Simulation summary

At the GGA-PBEsol level, the (100) surface of ferroelectric orthorhombic hafnia (10.5 Å film) (remark: doubtful: it includes the strain energy of another functional's geometry) shows a specific surface energy of 1.57 J/m^2.
At the GGA-PBEsol level, a molybdenum dopant on an indium site (Mo_In) (site 2 of 2) in bixbyite indium(III) oxide (space group #206) (1 in 16) shows a cell length a of 10.17 Å, a doped-site bond distance d_avg, averaged over the 6 nearest neighbours of 2.058 Å and a relative variation of the volume per atom of -0.071 %.
According to GGA-PBEsol, the (110) surface of LiRhAl2 (space group #225) (6.4 Å film) has a specific surface energy of 1.53 J/m^2.
At the rev-vdW-DF2 level, the (11-20) surface of AlBN2 (space group #160) (4.3 Å film) shows an electron affinity of 3.87 eV.
At the r²SCAN level, a neutral Te-on-Bi antisite in a sheet of SrBiTe2F (20-atom cell) (remark: doubtful: the k-mesh, or the interpolation on it, may be too coarse) shows a work function of 4.44 eV.
According to GGA-PBEsol, a neutral Te vacancy in WSTe (space group P-3m1) (under -2.25% of biaxial strain in the (0001) plane (on the ordered crystal's own axes), 24-atom cell, from the pure elements) (remark: doubtful: it includes the strain energy of another functional's geometry) has a ΔEf of 1.54 eV.
According to GGA-PBE, the (100) surface of titanium dioxide(B) (space group #12) (5.9 Å film) has an ionisation energy of 7.85 eV. When TiO2 (phase not stated) is measured, the ionisation energy is 7.3 eV.
At the PET-MAD-S 1.6 (machine-learned potential) level, the neutral zinc vacancy (V_Zn) in chalcopyrite zinc germanium arsenide (32-atom cell, from the pure elements) shows a ΔEf of 2.13 eV.
According to GGA-PBE, an oxygen dopant on a nitrogen site (O_N) (next to 3 Si and 1 Zn) in zinc silicon nitride (space group #156) (1 in 18) has a cell length a of 3.096 Å, a c-axis length of 5.264 Å, a doped-site bond distance d_avg, averaged over the 4 nearest neighbours of 2.040 Å and a relative variation of the volume per atom of 1.641 %.
According to GGA-PBEsol, PdNi (space group #166) has a mean atomic volume of 12.7 A^3/atom.
According to GGA-PBE, a neutral niobium-on-silicon antisite (Nb_Si) (next to 1 Mo, 3 Nb, 9 Si and 1 Ta) in TaNbMoSi6 (space group #3) (36-atom cell) has an electronic density of states near the Fermi level (within about 0.4 eV) of 0.320 states/eV per atom.
At the PBE0 level, the neutral selenium vacancy (V_Se) in thallium arsenic selenide (space group #160) (28-atom cell) shows a computed widest DOS gap near the Fermi level EF of 1.664 eV and a computed gap between the highest occupied and lowest unoccupied levels of 1.664 eV. When undoped Tl3AsSe3 (R3m) is measured, the band gap is 1.3 eV.